First-principles data

NaInGeSe4 [I-4] / r2SCAN+rVV10 / energy separation between the two highest valence bands 0.14 eV
Na4Ga3Ge3O12Cl sodalite / DFT-r2SCAN / energy separation between the two highest valence bands 0.00 eV